Simulation summary

Task: estimate the HSE06 hybrid DFT result for cubic Ir3Rh (111) (Pm-3m) (17.6 Å thick film).
Answer: vacuum work function 5.4 eV

Task: estimate the HSE06 hybrid DFT result for a (110)-oriented film of FePd2Zn (around 8 angstroms thick, outermost zinc swapped out for indium).
Answer: vacuum work function 4.3 eV

Task: estimate the HSE06 hybrid DFT result for tetragonal Zr4CoGa (110) (P4/mcc) (9.2 Å thick film).
Answer: vacuum work function 3.2 eV

Q: What does HSE12s give for an isolated sheet of monoclinic V2Sn2S3Se5 (Cm) (2-layer stack) (remark: doubtful: this k-mesh is coarse for a metal)?
A: The vacuum work function is 6.3 eV.

Task: estimate the DFT (PBEsol) result for tetragonal Ti4FeRh (110) (P4/mmm) (8.5 Å thick film).
Answer: vacuum work function 4.2 eV

Q: What does rev-vdW-DF2 give for an isolated sheet of trigonal PdSeS (P3m1) (2-layer stack) (remark: doubtful)?
A: The vacuum work function is 5.1 eV.

Task: estimate the optB88-vdW result for orthorhombic Mg2Rh3Si (010) (Cmmm) (12.7 Å thick film).
Answer: vacuum work function 4.5 eV

Q: What does DFT (PBEsol) give for monoclinic Ag2In3 (110) (C2/m) (9.0 Å thick film)?
A: The vacuum work function is 4.1 eV.

Q: What does sX-LDA give for monoclinic AuAgSn2 (010) (P21/m) (6.5 Å thick film) (remark: doubtful: the k-mesh, or the interpolation on it, may be too coarse)?
A: The vacuum work function is 4.4 eV.

Task: estimate the r2SCAN meta-GGA result for the (10-11) surface of Li2BaCd2Ge2 (R-3m) (11.7 Å film).
Answer: vacuum work function 3.4 eV

Q: What does rev-vdW-DF2 give for rhombohedral YSiO (11-20) (R-3m) (5.6 Å thick film)?
A: The vacuum work function is 3.7 eV.

Task: estimate the HSE06 hybrid DFT result for the (010) surface of ScFeCo2Sb2 (Pmn21) (8.2 Å film) (remark: doubtful).
Answer: vacuum work function 3.8 eV

Task: estimate the HSE06 hybrid DFT result for hexagonal IrCo (11-20) (P-6m2) (5.3 Å thick film).
Answer: vacuum work function 4.8 eV

Q: What does DFT-LDA give for a sheet of SnMoS3Se (C2/m) (2 layers)?
A: The vacuum work function is 6.0 eV.

Task: estimate the HSE06 hybrid DFT result for tetragonal LaYAgCu (110) (P4mm) (5.0 Å thick film).
Answer: vacuum work function 2.9 eV

Task: estimate the DFT-LDA result for tetragonal PdAg4Zn5 (101) (P4/mmm) (9.1 Å thick film).
Answer: vacuum work function 3.9 eV